{"formula": "RbFeO₃", "sg": "P6₃/mmc", "xc": "r²SCAN+U", "theoretical min. direct gap [eV]": 1.37}
{"formula": "TiO₃H₂", "sg": "P1", "xc": "a learned potential, which relaxed it where DFT didn't", "MLFF-relaxed volume [Å^3/atom]": 9.83, "formation energy from geometry optimization with a machine learning interatomic potential alone [eV atom⁻¹]": -2.089, "energy above the convex hull after relaxation with a machine-learned potential alone [meV/atom]": 102}